Within DFT-r2SCAN, the (110) surface plane of Zr3IrN (space group Cmcm) is found to have an E_surf of 2.0 J/m^2. The (111) surface of Sr3AlO4F (space group I4/mcm) was studied in DFT-r2SCAN, where its E_surf equals 1.1 J/m^2. MnVOF5·4H2O (space group P1) was studied in HSE06+D3 (remark: the magnetic order is undecided), where its net magnetic moment μ equals 0.2 μB/atom. Within DFT-r2SCAN, NpSi2 (space group I41/amd) is found to have a ΔHf of -0.5 eV atom⁻¹. PdSeO3 (space group C2/m) was studied in G₀W₀@r2SCAN, before the exciton, where its one-shot GW bandgap before subtracting the exciton binding energy equals 2.18 eV. Within r2SCAN+rVV10, CsDyHgTe3 (space group Cmcm) is found to have a volumetric mass density of 6.67 g cm⁻³ and a formation energy ΔEcp relative to the most competing phases of -27 meV/atom. As2O5 (space group P41212) was studied in DFT-r2SCAN, where its self-trapped hole level depth equals 2.04 eV and its hole self-trapping energy equals 0.798 eV. Within DFT-r2SCAN, the (010) surface of LaNi2Si (space group Cmcm) (no spin) is found to have a workfunction of 4.0 eV. Cu8Al15VO32 (space group C2/m) was studied in r2SCAN+U (remark: the magnetic order is undecided), where its net magnetic moment μ equals 0.0 μB/atom. Bi16AuSc15S48 (space group R3) was studied in DFT-r2SCAN, where its net magnetic moment μ equals 0.0 μB/atom. Ca3N2 (space group R-3c) was studied in r2SCAN+rVV10, where its V/N equals 18 Å³/atom. Within r2SCAN+U+rVV10, CrOF (space group Pmmn) is found to have a largest site-resolved magnetic moment of 2.45 μB, a μ_0M_s of 0.00 T and an energetic preference for ferromagnetism over the lowest-lying alternative ordering of -1 meV per magnetic atom.